Simulation summary

Q: What does r2SCAN+rVV10 give for the reaction SiH4(g) → SiH3* + H* (dissociative adsorption; SiH3 goes to the N atom and H to the Ga atom) at two top atoms that face each other across a trough (bare Ga and bare N) on clean GaN (10-10) (1.32 nm² surface cell) (remark: not checked against measurements)?
A: The adsorption energy before reaction (negative if bound) is -0.49 eV and the reaction energy (from the separated reactants to the product) is -1.86 eV.

Task: estimate the RPBE//r2SCAN+rVV10 result for the etch step (*Ge)2(*GeCl)GeCl + Br(g) → (*Ge)2GeBrCl + *GeCl• (Br• breaking the Ge-Ge dimer bond) on Ge(100)-(2×1), with one Cl on each dimer atom (1.28 nm² cell) (remark: not checked against measurements; without the halogen atom's spin-orbit coupling).
Answer: adsorption energy before reaction (negative if bound) 0.28 eV and reaction energy (from the separated reactants to the product) -0.45 eV

Task: estimate the ωB97M-V//r2SCAN+rVV10 result for the reaction BH3(g) + H* → BH2* + H2(g) (exchange with a surface group; the two bonds swap partners) at a surface Sn atom next to Ge on H-covered Ge(001)-2×1 (2.56 nm² surface cell) (remark: not checked against measurements).
Answer: adsorption energy before reaction (negative if bound) -0.77 eV, reaction energy (from the separated reactants to the separated products) 0.12 eV, reaction energy (from the separated reactants to the adsorbed products, before desorption) 0.11 eV and desorption energy of the gaseous product 0.01 eV

Q: What does HSE06-D3(BJ)//r2SCAN+rVV10 with a ωB97M-V cluster correction give for the reaction Si-H* + Al(iBu)3 → Si-Al(iBu)2* + isobutane (ligand exchange on a hydrogen-ended surface) on H-saturated Si(100)-2×1 (two H per dimer, one on each Si) (1.18 nm² supercell) (remark: not checked against measurements)?
A: The adsorption energy before reaction (negative if bound) is -0.98 eV, the reaction energy (from the separated reactants to the separated products) is -0.99 eV, the reaction energy (from the separated reactants to the adsorbed products, before desorption) is -1.32 eV and the desorption energy of the gaseous product is 0.32 eV.

Task: estimate the r2SCAN+rVV10 result for the ligand transfer F* + BCl3 → Cl* + BFCl2, which hands Cl to a top In atom (originally bonded to 6 F; already with 2 Cl in place of as many F) on InF3 (01-12) surface (1.17 nm² surface cell) (remark: not checked against measurements).
Answer: adsorption energy before reaction (negative if bound) -1.55 eV

Q: What does HSE06-D3(BJ)//r2SCAN+rVV10 give for the etch step (*O)3Si(OCH3) + HCl(g) → (*O)3SiCl + CH3OH(g) (HCl replacing OCH3) on α-cristobalite SiO2(101) with 4.9 OCH3 per nm² (1.63 nm² cell) (remark: not checked against measurements)?
A: The adsorption energy before reaction (negative if bound) is -0.33 eV, the reaction energy (from the separated reactants to the separated products) is 0.25 eV, the reaction energy (from the separated reactants to the separated products, at the best site found) is 0.16 eV, the reaction energy (from the separated reactants to the adsorbed products, before desorption) is -0.11 eV and the desorption energy of the gaseous product is 0.35 eV.

Q: What does rev-vdW-DF2//r2SCAN+rVV10 give for the reaction AsH2C(CH3)3(g) + Cl* → AsHC(CH3)3* + HCl(g) (exchange with a surface group; the molecule's H atom bonds to the surface group's Cl atom, and the rest of the molecule stays on the surface) at a surface Ga atom on otherwise adsorbate-free GaSb(110) surface (neighbouring Sb capped by H, 1.58 nm² simulation cell) (remark: not checked against measurements)?
A: The adsorption energy before reaction (negative if bound) is -0.96 eV, the reaction energy (from the separated reactants to the separated products) is 0.42 eV, the reaction energy (from the separated reactants to the adsorbed products, before desorption) is -0.02 eV and the desorption energy of the gaseous product is 0.44 eV.

Q: What does r2SCAN+rVV10 give for the reaction N2H4 → NH2* + NH2* (dissociative adsorption) on bare Al(111) (1.10 nm² cell) (remark: not checked against measurements)?
A: The adsorption energy before reaction (negative if bound) is -0.92 eV, the reaction energy (from the separated reactants to the product) is -2.40 eV and the reaction energy (from the separated reactants to the product, at the best site found) is -3.35 eV.

Task: estimate the r2SCAN+rVV10 result for the reaction N-H* + SbCl3 → N-SbCl2* + HCl (first ligand exchange) on β-Si3N4 (0001) surface with NH2 and NH densities of 6.0 and 6.0 nm⁻², respectively (1.50 nm² surface cell) (remark: not checked against measurements).
Answer: adsorption energy before reaction (negative if bound) -1.31 eV, reaction energy (from the separated reactants to the separated products) 0.35 eV and reaction energy (from the separated reactants to the separated products, at the best site found) 0.21 eV

Q: What does r2SCAN+rVV10 give for the reaction O-H* + GeCl4 → O-GeCl3* + HCl (first ligand exchange) on hydroxylated monoclinic HfO2(-111), with 2.3 terminal OH and 2.3 bridging OH per nm² (1.31 nm² cell) (remark: not checked against measurements)?
A: The adsorption energy before reaction (negative if bound) is -1.53 eV and the reaction energy (from the separated reactants to the separated products, at the best site found) is -0.88 eV.

Q: What does HSE06-D3(BJ)//r2SCAN+rVV10 give for the reaction SiH2(NEt2)2 → SiH2(NEt2)* + NEt2* (dissociative adsorption) on bare α-Al2O3(0001) (1.37 nm² supercell) (remark: not checked against measurements)?
A: The adsorption energy before reaction (negative if bound) is -3.59 eV, the reaction energy (from the separated reactants to the product) is -2.15 eV and the reaction energy (from the separated reactants to the product, at the best site found) is -2.34 eV.

Q: What does RPBE//r2SCAN+rVV10 give for the reaction H2S(g) → SH* + H* (dissociative adsorption; SH goes to the In atom and H to the As atom) at a threefold atom at the trench's edge and the dimer atom that it bears (bare In and bare As) on InAs(001)-β2(2×4), clean (2.96 nm² surface cell) (remark: not checked against measurements)?
A: The adsorption energy before reaction (negative if bound) is -0.15 eV and the reaction energy (from the separated reactants to the product) is -0.33 eV.

Task: estimate the HSE06-D3(BJ)//r2SCAN+rVV10 result for the reaction O-H* + Si2Cl6 → O-Si(SiCl3)Cl2* + HCl (first ligand exchange; SiCl3 = trichlorosilyl) on AlN(10-10) with OH on every surface Al and H on every surface N, one per atom (0.93 nm² surface cell) (remark: not checked against measurements).
Answer: adsorption energy before reaction (negative if bound) -0.82 eV, reaction energy (from the separated reactants to the separated products) -0.99 eV, reaction energy (from the separated reactants to the separated products, at the best site found) -1.12 eV, reaction energy (from the separated reactants to the adsorbed products, before desorption) -1.16 eV and desorption energy of the gaseous product 0.16 eV

Task: estimate the HSE06-D3(BJ)//r2SCAN+rVV10 result for the etch step F2(g) → F (on a further Ge) + F (on a further Si), with the surface's Si-Ge and Ge-F parted, and Ge-F formed (the first reaction of F2 near the Si-Si back bond of (*Si)SiF3; once the site has reacted with 2 F2) on Si0.5Ge0.5(100)-(2×1), with one F on each dimer atom (near the site: one Si atom starts bonded to Si at 2.34, Si at 2.36, Si at 2.38, Ge at 2.40 Å, 1.22 nm² cell) (remark: not checked against measurements; one random arrangement of the alloy).
Answer: adsorption energy before reaction (negative if bound) -0.04 eV and reaction energy (from the separated reactants to the product) -5.74 eV

Q: What does rev-vdW-DF2//r2SCAN+rVV10 give for the etch step *GaBr2 + Br2(g) → *GaBr2-Br + Br (on 1 As), where Br is shared with In (Br2 splitting its Br-Br bond; once the site has reacted with 2 Br2) on (110)-oriented In0.5Ga0.5As with a clean surface (1.46 nm² surface cell) (remark: not checked against measurements; the alloy is an ordered stand-in; the reference surface relaxed to a lower form)?
A: The adsorption energy before reaction (negative if bound) is -0.37 eV and the reaction energy (from the separated reactants to the product) is -2.11 eV.

Task: estimate the HSE06-D3(BJ)//r2SCAN+rVV10 result for the ligand transfer Cl* + Al(CH3)3 → CH3* + AlCl(CH3)2, which hands CH3 to a top Co atom (originally bonded to 5 Cl) on CoCl2 (10-14) surface (1.49 nm² surface cell) (remark: not checked against measurements).
Answer: adsorption energy before reaction (negative if bound) -1.04 eV and reaction energy (from the separated reactants to the separated products) 0.76 eV

Task: estimate the HSE06-D3(BJ)//r2SCAN+rVV10 result for the reaction O-Sn(iPr)(NMe2)2* + H2O → O-Sn(iPr)(NMe2)(OH)* + HNMe2 (co-reactant's ligand exchange; following O-H* + Sn(iPr)(NMe2)3 → O-Sn(iPr)(NMe2)2* + HNMe2; the grafted Sn is bonded to one O and one OH of the surface) on hydroxylated wurtzite ZnO(0001) with 5.6 bridging OH/nm² (1.08 nm² surface cell) (remark: not checked against measurements; the polar slab has an unscreened field).
Answer: adsorption energy before reaction (negative if bound) -1.17 eV, reaction energy (from the separated reactants to the separated products) -0.01 eV, reaction energy (from the separated reactants to the separated products, at the best site found) -0.94 eV, reaction energy (from the separated reactants to the adsorbed products, before desorption) -0.90 eV and desorption energy of the gaseous product 0.88 eV

Task: estimate the RPBE//r2SCAN+rVV10 result for the reaction Hf(NMe2)4 → Hf(NMe2)3* + NMe2* (dissociative adsorption) on clean Ta(110) (1.23 nm² surface cell) (remark: not checked against measurements).
Answer: adsorption energy before reaction (negative if bound) -0.09 eV, reaction energy (from the separated reactants to the product) 0.53 eV and reaction energy (from the separated reactants to the product, at the best site found) -0.43 eV

Task: estimate the ωB97M-V//r2SCAN+rVV10 result for the ligand transfer F* + AlCl(CH3)2 → Cl* + AlF(CH3)2, which hands Cl to a top Al atom (originally bonded to 6 F; already with 1 Cl in place of as many F) on α-AlF3(01-12) at its sixfold site (1.92 nm² cell) (remark: not checked against measurements).
Answer: adsorption energy before reaction (negative if bound) -2.19 eV

Task: estimate the ωB97M-V//r2SCAN+rVV10 result for the reaction O-Zr(C5H5)(NMe2)2* + H2O → O-Zr(C5H5)(NMe2)(OH)* + HNMe2 (co-reactant's ligand exchange; following O-H* + ZrCp(NMe2)3 → O-Zr(C5H5)(NMe2)2* + HNMe2; the grafted Zr is bonded to one O of the surface; one surface proton has also moved) on amorphous Ta2O5 with 4.7 OH/nm² (1.27 nm² surface cell) (remark: not checked against measurements; one patch of a glass that a learned potential made; the starting surface has a lower form).
Answer: adsorption energy before reaction (negative if bound) -1.03 eV and reaction energy (from the separated reactants to the separated products, at the best site found) -0.58 eV

Task: estimate the RPBE//r2SCAN+rVV10 result for the reaction O-H* + ZrCl4 → O-ZrCl3* + HCl (first ligand exchange) on amorphous InGaZnO4 with a surface OH density of 6.9 nm⁻² (1.16 nm² supercell) (remark: not checked against measurements; includes a rearrangement of the surface; one patch of a glass that a learned potential made; other bonds change too).
Answer: adsorption energy before reaction (negative if bound) -0.96 eV

Task: estimate the HSE06-D3(BJ)//r2SCAN+rVV10 result for the reaction O-H* + Sn(iPr)(NMe2)3 → O-Sn(iPr)(NMe2)2* + HNMe2 (first ligand exchange) on hydroxylated rutile SnO2(110) (4.7 terminal OH nm⁻², 4.7 bridging OH nm⁻²) (1.29 nm² surface cell) (remark: not checked against measurements; sensitive to the slab's thickness).
Answer: adsorption energy before reaction (negative if bound) -1.20 eV and reaction energy (from the separated reactants to the separated products, at the best site found) -1.32 eV

Q: What does r2SCAN+rVV10 give for the reaction CCl4(g) → CCl3* + Cl* (dissociative adsorption; CCl3 goes to the As atom and Cl to the Ga atom) at a threefold atom at the trench's edge and the dimer atom that it bears (bare Ga and bare As) on GaAs(001)-β2(2×4), clean (2.55 nm² surface cell) (remark: not checked against measurements; a carrier lies partly on the slab's underside)?
A: The adsorption energy before reaction (negative if bound) is -0.53 eV and the reaction energy (from the separated reactants to the product) is -2.28 eV.

Q: What does HSE06-D3(BJ)//r2SCAN+rVV10 give for the reaction H(g) + H* → H2(g) (abstraction by a radical) at a surface N atom on hydrogen-terminated InN(000-1) surface (fractional H surface coverage 0.75, slab supercell with 1.30 nm² surface area per side) (remark: not checked against measurements)?
A: The adsorption energy before reaction (negative if bound) is -0.01 eV, the reaction energy (from the separated reactants to the separated products) is 0.26 eV, the reaction energy (from the separated reactants to the adsorbed products, before desorption) is 0.17 eV and the desorption energy of the gaseous product is 0.09 eV.